r2SCAN-D4/SMD//B3LYP-D4 run on aqueous cleavage of the Si-O bond of Si(OSi(OH)3)(OH)2-OSi(OH)3 (a cluster model of SiO2) by HF with H3O⁺, 3 further explicit waters, etchant at 1 mol/L, its parts already together, associative path (remark: this method missed its lab check; the change with temperature is unreliable) finished: log10 of the per-bond transition state theory rate in s⁻¹ at 80 °C with 1 M preformed etchant complex = 4.0
rev-vdW-DF2//r2SCAN+rVV10 run on bare germanium (001) wafer surface, 2×1 reconstructed, reaction Pb (adatom) + Ge (top layer) → Pb (top layer) + Ge (adatom) (incorporation of an adatom), 2.56 nm² cell (remark: not checked against measurements) finished: energy of incorporation, negative when favorable = 0.19 eV
DFT (r2SCAN) run on Σ9 (221)[1-10] symmetric tilt grain boundary in rock-salt TaC (remark: not checked against measurements) finished: work of separation into two free surfaces = 4.95 J/m2
hybrid DFT (HSE06) run on bixbyite In2O3 (Ia-3), N on O's site next to N on O's site, charge +1, spin 1/2, about C2 symmetry, nucleus: O with 4 In at 2.16 to 2.22 Å, 3.44 Å from the atom with the most spin, mean of 2 alike finished: isotropic part of the ¹⁷O hyperfine tensor = 2.62 MHz, ¹⁷O anisotropic HFCC A_aniso (A∥ = A_iso + 2A_aniso) = 0.59 MHz, quadrupolar coupling constant χ of oxygen-17 = 1.41 MHz, quadrupole asymmetry parameter = 0.73, net spin within the atom's Voronoi cell = -0.003 electrons, PAW-sphere p spin population of the atom = -0.002 electrons
B2GP-PLYP-D3(BJ)//ωB97X-D3(BJ) run on the gas-phase dissociative electron attachment e⁻ + Se(NH2)2 → Se(NH2) + NH2⁻ (remark: not checked against measurements) finished: thermodynamic energy threshold E_thr at 0 K = 1.59 eV
ωB97M-V/C-PCM//B3LYP-D4 run on cleavage of the Si-N bond in Si(NH2)2(OH)-NHSiH3 (Si3N4 cluster model) by aqueous F⁻ in the presence of NH4⁺, 3 further explicit waters, etchant at 1 mol/L, its parts already together, associative path (remark: this method missed its lab check; the change with temperature is unreliable; probably overstates the barrier, as another protonated group would leave first; ωB97M-V's Si-N barriers are far below those from measured etch rates) finished: log10 of the per-bond transition state theory rate in s⁻¹ at 80 °C with 1 M preformed etchant complex = 3.3
HSE06 (relaxed in HSE06) run on V_O in a-In-Ga-O (In:Ga = 2:1), 180-atom sample no. 1, Fermi level at the conduction band minimum, against ½O2 (remark: a learned potential made the glass; not checked against measurements) finished: E_form,min + E_mig (long-range), charge +2 = 2.78 eV
HSE06-D3(BJ)//r2SCAN+rVV10 run on amorphous Si3N4 with 4.3×10¹⁴ cm⁻² NH2 and 4.3×10¹⁴ cm⁻² NH, reaction N-H* + WCl5 → N-WCl4* + HCl, 1.16 nm² cell (remark: r2SCAN+rVV10 missed its lab check on barriers; includes a surface proton's move; its edge-sharing tetrahedra may be unusually reactive; one patch of a glass that a learned potential made; other bonds change too; the slab has a lower form) finished: reaction barrier from the adsorbed state = 0.84 eV
harmonic transition-state theory on RPBE//rev-vdW-DF2 run on the reaction CH3N* → CH3* + N* on Si-terminated NbSi2(10-12) (remark: the surface itself rearranges) finished: lg(k_fwd/s⁻¹) at 200 °C = -5.7, lg(k_fwd/s⁻¹) at 300 °C = -2.3, lg(k_fwd/s⁻¹) at 400 °C = 0.1, 300 °C reverse rate constant per site at unit coverages, log10(k/s⁻¹) = -5.7
r2SCAN+rVV10 run on initially bare anatase TiO2(101), after adsorbing 0.9 HBr per nm², 1.16 nm² cell finished: vacuum-referenced valence-band maximum (VBM) of the slab = -7.32 eV, E_LUMO − E_vac of the slab = -5.32 eV
r2SCAN+rVV10 run on polar orthorhombic (Pca21) Hf0.5Zr0.5O2 with Sc on 3.12% of the cation sites and Ta on 3.12% of the cation sites, stress-free, one quasi-random Hf15Zr15ScTaO64 cell finished: ⟨ε^S⟩, static relative permittivity = 23.1, ε_11^S (static, a = long axis) = 20.3, static dielectric constant along b at fixed strain = 25.0, static relative permittivity ε_r along the polar c-axis at constant strain = 24.0
r2SCAN+rVV10 run on BMe3 adsorbed on bare Ru(0001), coverage 0.99 per nm², intact finished: E_def,surf = 0.18 eV, adsorbate distortion energy = 1.32 eV, interaction energy between the distorted adsorbate and distorted surface = -2.87 eV, dispersion component of the adsorption energy from the nonlocal correlation functional = -0.60 eV